LAK on r2SCAN geometries gives a Zn atom (bonded to 4 O at 1.99 to 2.05 Å) in amorphous Ga-Zn mixed oxide with a molar Ga-to-Zn ratio of 1:5 (defect-free quenched configuration #7) (remark: such values missed their lab check; a learned potential made the glass) a ⁶⁷Zn NQCC (C_Q) of 30.4 MHz. DFT-r2SCAN predicts that a Zn atom (bonded to 4 O and 1 H; to 4 O without the defect; 1.89 Å from the defect) at an O vacancy with one H 3.5 Å away (charge -1; as H on metal; the missing O was bonded to 1 In and 3 Zn; the metals nearest to the vacant site are In at 1.6 Å, Zn at 1.9 Å, Zn at 2.6 Å, Zn at 2.6 Å and Zn at 3.0 Å) in amorphous In-Zn mixed oxide with a molar In-to-Zn ratio of 1:5 (remark: such values missed their lab check; a learned potential made the glass; metals trap two of the electrons, and in HSE06 such forms are almost never as stable as charge +1; includes a lasting rearrangement of the glass) has a ⁶⁷Zn NQCC (C_Q) of 14.0 MHz and an electric field gradient asymmetry parameter of 0.31. HSE06 on r2SCAN geometries gives a Zn atom (bonded to 4 O; 3.80 Å from the defect) at an O vacancy holding one H (charge -1; as H on metal; the missing O was bonded to 3 Zn; nearest metals Zn at 1.7 Å, Zn at 1.7 Å, Zn at 2.8 Å, Zn at 3.1 Å and In at 3.1 Å) in amorphous In-Zn oxide (In:Zn = 1:2) (remark: such values missed their lab check; a learned potential made the glass; it may ionize in a larger cell; metals trap two of the electrons, and in HSE06 such forms are almost never as stable as charge +1; includes a lasting rearrangement of the glass) a ⁶⁷Zn NQCC (C_Q) of -15.3 MHz. DFT-r2SCAN gives a Zn atom (bonded to 4 O; 3.76 Å from the defect) at an O vacancy holding one H (charge -1; as H on metal; the missing O was bonded to 3 In and 1 Zn; nearest metals In at 2.0 Å, In at 2.0 Å, Zn at 2.3 Å, In at 2.5 Å and In at 3.7 Å) in In-Ga-Zn oxide (amorphous, 5:1:3 metal atomic ratio) (remark: such values missed their lab check; a learned potential made the glass; it may ionize in a larger cell; metals trap two of the electrons, and in HSE06 such forms are almost never as stable as charge +1) a ⁶⁷Zn NQCC (C_Q) of 18.8 MHz and an electric field gradient asymmetry parameter of 0.19. LAK on r2SCAN geometries gives a Zn atom (bonded to 4 O at 1.89 to 2.04 Å) in amorphous In-Ga-Zn oxide (In:Ga:Zn = 2:1:3) (defect-free, quenched sample 3) (remark: such values missed their lab check; a learned potential made the glass) a ⁶⁷Zn NQCC (C_Q) of 21.1 MHz. DFT-r2SCAN gives a Zn atom (with a share of the trapped electrons; neighbours O at 1.99, 2.03 and 2.10 Å; nearest metal Zn at 2.64 Å; 2.45 Å from the defect) at interstitial H (charge -1; as a hydroxyl; nearest metals Zn at 2.4 Å, Zn at 2.6 Å, Zn at 2.6 Å, Zn at 2.6 Å and Zn at 2.7 Å) in amorphous Ga-Zn mixed oxide with a molar Ga-to-Zn ratio of 1:2 (remark: such values missed their lab check; a learned potential made the glass; metals trap two of the electrons, and in HSE06 such forms are almost never as stable as charge +1; includes a lasting rearrangement of the glass) a ⁶⁷Zn NQCC (C_Q) of 16.6 MHz and an electric field gradient asymmetry parameter of 0.09. DFT-r2SCAN gives a Zn atom (bonded to 5 O; to 6 O without the defect; 3.83 Å from the defect) at an O vacancy (charge 0; the missing O was bonded to 2 Ga and 2 Zn; nearest metals Zn at 2.1 Å, Ga at 2.2 Å, Ga at 2.2 Å, Zn at 2.3 Å and Ga at 3.5 Å) in amorphous Ga-Zn mixed oxide with a molar Ga-to-Zn ratio of 2:1 (remark: such values missed their lab check; a learned potential made the glass) a ⁶⁷Zn NQCC (C_Q) of 19.5 MHz and an electric field gradient asymmetry parameter of 0.24. LAK on r2SCAN geometries predicts that a Zn atom (bonded to 4 O; 2.75 Å from the defect) at interstitial H (charge -1; as a hydroxyl; nearest metals Zn at 2.5 Å, Zn at 2.5 Å, Zn at 2.5 Å, Zn at 2.8 Å and Ga at 3.2 Å) in In-Ga-Zn oxide (amorphous, 1:1:4 metal atomic ratio) (remark: such values missed their lab check; a learned potential made the glass; it may ionize in a larger cell; metals trap two of the electrons, and in HSE06 such forms are almost never as stable as charge +1) has a ⁶⁷Zn NQCC (C_Q) of -18.4 MHz. HSE06 on r2SCAN geometries gives a Zn atom (bonded to 4 O; 3.15 Å from the defect) at an O vacancy (charge +2; the missing O was bonded to 2 In, 1 Ga and 1 Zn; nearest metals Zn at 2.3 Å, In at 2.5 Å, In at 2.7 Å, Ga at 2.9 Å and In at 3.1 Å) in In-Ga-Zn oxide (amorphous, 3:1:1 metal atomic ratio) (remark: such values missed their lab check; a learned potential made the glass) a ⁶⁷Zn NQCC (C_Q) of 16.8 MHz. LAK on r2SCAN geometries gives a Zn atom (bonded to 4 O; 3.68 Å from the defect) at an O vacancy (charge +2; the missing O was bonded to 2 In and 1 Ga; nearest metals In at 2.2 Å, Ga at 2.8 Å, In at 3.0 Å, Zn at 3.2 Å and Ga at 3.3 Å) in In-Ga-Zn oxide (amorphous, 1:3:2 metal atomic ratio) (remark: such values missed their lab check; a learned potential made the glass) a ⁶⁷Zn NQCC (C_Q) of 26.9 MHz. LAK on r2SCAN geometries predicts that a Zn atom (bonded to 4 O at 1.93 to 1.96 Å) in amorphous In-Ga-Zn oxide (In:Ga:Zn = 2:3:1) (defect-free, quenched sample 4) (remark: such values missed their lab check; a learned potential made the glass) has a ⁶⁷Zn NQCC (C_Q) of 15.6 MHz. DFT-r2SCAN predicts that a Zn atom (bonded to 4 O and 1 H; to 4 O without the defect; 1.81 Å from the defect) at an O vacancy holding two H (charge 0; as two H on metals; the missing O was bonded to 3 In and 1 Ga; nearest metals Ga at 1.9 Å, In at 2.3 Å, In at 2.4 Å, In at 2.8 Å and Zn at 3.3 Å) in a-InGaZnO$_4$ (low density, 5.53 g/cc) (remark: such values missed their lab check; a learned potential made the glass; includes a lasting rearrangement of the glass; the sign means little, as η is near 1) has a ⁶⁷Zn NQCC (C_Q) of -6.9 MHz and an electric field gradient asymmetry parameter of 0.98. DFT-r2SCAN gives a Zn atom (bonded to 4 O; 3.75 Å from the defect) at interstitial H (charge -1; as a hydroxyl; nearest metals Ga at 2.5 Å, Zn at 2.5 Å, Ga at 2.6 Å, Ga at 2.7 Å and Ga at 2.9 Å) in amorphous Ga-Zn mixed oxide with a molar Ga-to-Zn ratio of 5:1 (remark: such values missed their lab check; a learned potential made the glass; metals trap two of the electrons) a ⁶⁷Zn NQCC (C_Q) of -21.9 MHz and an electric field gradient asymmetry parameter of 0.71. r2SCAN with semicore states gives a Zn atom (bonded to 4 O at 1.91 to 2.05 Å) in amorphous In-Zn mixed oxide with a molar In-to-Zn ratio of 2:1 (defect-free quenched configuration #7) (remark: such values missed their lab check; a learned potential made the glass) a ⁶⁷Zn NQCC (C_Q) of -14.2 MHz. DFT-r2SCAN gives a Zn atom (bonded to 4 O; 3.50 Å from the defect) at an O vacancy holding one H (charge -1; as H on metal; the missing O was bonded to 2 Ga and 1 Zn; nearest metals Ga at 1.2 Å, Ga at 1.8 Å, Zn at 2.1 Å, Ga at 3.4 Å and Ga at 3.7 Å) in amorphous Ga-Zn mixed oxide with a molar Ga-to-Zn ratio of 1:1 (remark: such values missed their lab check; a learned potential made the glass; metals trap two of the electrons) a ⁶⁷Zn NQCC (C_Q) of 18.7 MHz and an electric field gradient asymmetry parameter of 0.32. HSE06 on r2SCAN geometries predicts that a Zn atom (bonded to 5 O; 3.70 Å from the defect) at interstitial H (charge -1; as H on metal; nearest metals Zn at 1.6 Å, In at 2.2 Å, Zn at 2.6 Å, Ga at 2.7 Å and Ga at 3.1 Å) in In-Ga-Zn oxide (amorphous, 1:3:6 metal atomic ratio) (remark: such values missed their lab check; a learned potential made the glass; usually not the lowest form at this charge; includes a lasting rearrangement of the glass) has a ⁶⁷Zn NQCC (C_Q) of 12.8 MHz. LAK on r2SCAN geometries gives a Zn atom (bonded to 4 O; 2.61 Å from the defect) at interstitial H (charge -1; as H on metal; nearest metals In at 1.8 Å, Zn at 2.6 Å, In at 3.1 Å, Zn at 3.1 Å and Zn at 3.1 Å) in amorphous In-Zn mixed oxide with a molar In-to-Zn ratio of 1:1 (remark: such values missed their lab check; a learned potential made the glass; usually not the lowest form at this charge) a ⁶⁷Zn NQCC (C_Q) of -23.6 MHz. DFT-r2SCAN gives a Zn atom (bonded to 3 O and 1 H; to 4 O without the defect; 1.84 Å from the defect) at an O vacancy holding two H (charge 0; as two H on metals; the missing O was bonded to 1 In, 1 Ga and 2 Zn; nearest metals Ga at 1.6 Å, Zn at 1.9 Å, In at 2.5 Å, Zn at 2.7 Å and Zn at 3.4 Å) in In-Ga-Zn oxide (amorphous, 4:2:3 metal atomic ratio) (remark: such values missed their lab check; a learned potential made the glass) a ⁶⁷Zn NQCC (C_Q) of -23.5 MHz and an electric field gradient asymmetry parameter of 0.46. HSE06 on r2SCAN geometries gives a Zn atom (bonded to 4 O; 2.57 Å from the defect) at interstitial H (charge +1; as a hydroxyl; nearest metals Ga at 2.5 Å, Zn at 2.5 Å, Zn at 2.6 Å, In at 2.8 Å and Ga at 3.0 Å) in amorphous In-Ga-Zn oxide (In:Ga:Zn = 1:2:1) (remark: such values missed their lab check; a learned potential made the glass) a ⁶⁷Zn NQCC (C_Q) of -24.9 MHz. LAK on r2SCAN geometries predicts that a Zn atom (bonded to 4 O; 2.41 Å from the defect) at an O vacancy holding one H (charge +1; as H on metal; the missing O was bonded to 1 In, 1 Ga and 1 Zn; nearest metals Ga at 1.7 Å, In at 2.3 Å, Zn at 2.4 Å, In at 3.3 Å and Zn at 3.3 Å) in amorphous In-Ga-Zn oxide (In:Ga:Zn = 2:1:2) (remark: such values missed their lab check; a learned potential made the glass) has a ⁶⁷Zn NQCC (C_Q) of 23.8 MHz. DFT-r2SCAN gives a Zn atom (bonded to 4 O; 2.97 Å from the defect) at an O vacancy holding one H (charge -1; as H on metal; the missing O was bonded to 2 In and 2 Zn; nearest metals Zn at 2.1 Å, In at 2.2 Å, In at 2.3 Å, Zn at 2.8 Å and Zn at 3.0 Å) in amorphous In-Zn mixed oxide with a molar In-to-Zn ratio of 1:3 (remark: such values missed their lab check; a learned potential made the glass; it may ionize in a larger cell; metals trap two of the electrons, and in HSE06 such forms are almost never as stable as charge +1) a ⁶⁷Zn NQCC (C_Q) of -19.6 MHz and an electric field gradient asymmetry parameter of 0.66. HSE06 on r2SCAN geometries predicts that a Zn atom (bonded to 4 O; 3.18 Å from the defect) at an O vacancy holding one H (charge -1; as H on metal; the missing O was bonded to 3 In and 1 Ga; nearest metals In at 2.0 Å, Ga at 2.1 Å, In at 2.2 Å, In at 2.2 Å and Zn at 3.3 Å) in In-Ga-Zn oxide (amorphous, 3:1:2 metal atomic ratio) (remark: such values missed their lab check; a learned potential made the glass; it may ionize in a larger cell; metals trap two of the electrons, and in HSE06 such forms are almost never as stable as charge +1) has a ⁶⁷Zn NQCC (C_Q) of 13.9 MHz. DFT-r2SCAN gives a Zn atom (bonded to 4 O; 3.74 Å from the defect) at an O vacancy with one H 3.1 Å away (charge -1; as H on metal; the missing O was bonded to 1 Ga and 2 Zn; the metals nearest to the vacant site are Zn at 1.6 Å, Ga at 1.6 Å, Zn at 2.2 Å, Zn at 2.6 Å and In at 3.3 Å) in In-Ga-Zn oxide (amorphous, 2:1:1 metal atomic ratio) (remark: such values missed their lab check; a learned potential made the glass; the structure isn't a minimum in HSE06; it may ionize in a larger cell; metals trap two of the electrons, and in HSE06 such forms are almost never as stable as charge +1) a ⁶⁷Zn NQCC (C_Q) of 21.1 MHz and an electric field gradient asymmetry parameter of 0.89. r2SCAN with semicore states gives a Zn atom (bonded to 5 O at 1.99 to 2.17 Å) in amorphous In-Ga-Zn oxide (In:Ga:Zn = 1:4:1) (defect-free, quenched sample 7) (remark: such values missed their lab check; a learned potential made the glass; the sign means little, as η is near 1) a ⁶⁷Zn NQCC (C_Q) of 9.0 MHz.